Ge4SeS3 (space group P-1), interstitial O, an ordered alloy; r²SCAN+rVV10 with HSE06 band edges (remark: a further charge may be stable; a lower state may be missing); most positive stable charge: 0.00 e; lowest value of q among the stable charge states: -2 e
Dy$_{2}$O$_{3}$ (space group Ia$\bar{3}$, No. 206), Nb replacing Dy ($\mathrm{Nb_{Dy}}$), on the 8a site with 6 O neighbours at a mean 2.28 Å; r²SCAN with HSE06 band edges; most positive stable charge: 2 e; lowest value of q among the stable charge states: -1 e
rutile GeO$_{2}$ (space group P4$_{2}$/mnm, No. 136), C replacing O ($\mathrm{C_{O}}$); HSE06; most positive stable charge: 6 e
rutile TiO$_{2}$ (space group P4$_{2}$/mnm, No. 136), Al replacing Ti ($\mathrm{Al_{Ti}}$); r²SCAN with HSE06 band edges (remark: a further charge may be stable; this method missed its lab check); most positive stable charge: 1 e; lowest value of q among the stable charge states: -1 e